DFT results

At the HSE06 hybrid DFT level, Sb on Sn's site next to a vacancy of Sn in rutile SnO2 [P42/mnm] (remark: Sb_Sn–v_Sn can rearrange into a lower defect; v_Sn can rearrange into a lower defect) shows a binding energy (positive if they attract) (Sb_Sn(+1) + v_Sn(-3) → Sb_Sn–v_Sn(-2)) of 1.75 eV.